First-principles data

Compound; Space group; Functional; Volume per atom [Å^3/atom]
Ca3NbV12O32; C2/m; r2SCAN+U; 13.1